Simulation summary

formula; symmetry; theory; remark; directional harmonic mean hole mass ⟨1/mh*⟩⁻¹ [m_0]
triclinic C4H6N4O3S2; P-1; HSEsol; doubtful; 6.691